First-principles data

Ir(cyclo[CH2CH2CHCHCH2CHCHCH])(C5H4Et)/Ir(100) by rev-vdW-DF2 (remark: this method missed its lab check; an adsorbate's ring lies on the surface, and has nearly left its metal) => reaction energy of formation from solid iridium, gaseous CH4 and gaseous H2 11.09 eV
oxygen vacancy (V_O) in amorphous indium tin oxide with In:Sn = 1:1, mean over 3 sites with 1 In + 3 Sn around the O site, Fermi level at the conduction band minimum, against ½O2 by HSE06 (remark: a learned potential made the glass; not checked against measurements) => E_form, charge state +2 2.15 eV
adsorbed SiHI2 on the Si-terminated tetragonal-phase MoSi2(112) slab with a preadsorbed C6H6 coverage of 1.8 nm⁻², 1.65 nm² cell by RPBE//rev-vdW-DF2 (remark: the same calculation in rev-vdW-DF2 missed its lab check on clean surfaces) => ΔE_form with HI, SiH4 and H2 gases as the energy reference -1.29 eV
OH adsorbed on the mixed aluminum/rhodium-terminated (110) face of RhAl already covered with 6.9 Al(CH3) species per square nanometer, 1.01 nm² cell by rev-vdW-DF2 (remark: this method missed its lab check on clean surfaces; the surface itself rearranges; the layer rearranges into a higher form than its reference, and a lower one may exist; an adsorbed state may be short-lived) => ΔEf [H2O(g)/H2(g) reference] -0.03 eV, change in E_ads with respect to the pristine surface (positive = less strongly bound) 0.65 eV
AlClI3 on the Al-terminated (100) surface of NiAl by optB88-vdW//rev-vdW-DF2 (remark: the same calculation in rev-vdW-DF2 missed its lab check; an adsorbate has partly split; some starts fell apart, so it may be short-lived) => formation energy (reference phases: Al(s), HCl(g), HI(g), H2(g)) -8.31 eV
Al(dmap)(CH3) adsorbed on Al/Cu-terminated θ-CuAl2(101), dmap: 1-dimethylamino-2-propoxide by r2SCAN+rVV10//rev-vdW-DF2 (remark: the same calculation in rev-vdW-DF2 missed its lab check) => E_f [Al(s)/CH4(g)/H2O(g)/NH3(g)/H2(g) references] 2.33 eV
nickel adatom on Si-terminated NiSi2(111) bearing 10.4 preadsorbed Si atoms per square nanometre, 1.15 nm² cell by RPBE//rev-vdW-DF2 (remark: the same calculation in rev-vdW-DF2 missed its lab check on clean surfaces) => formation energy relative to the Ni bulk phase -0.26 eV, change in E_ads with respect to the pristine surface (positive = less strongly bound) 0.14 eV
CH3C(O)O adsorbed on the Rh(100) surface by RPBE//rev-vdW-DF2 (remark: the same calculation in rev-vdW-DF2 missed its lab check) => ΔE_form with CH4, H2O and H2 gases as the energy reference 2.34 eV